Calculated properties

When a Pt_{i} center in molybdenite (MoS2) (space group P6_3/mmc, no. 194) is calculated with HSE, the nearest-neighbour Pt–S distance, charge state 0 is 2.18 Å.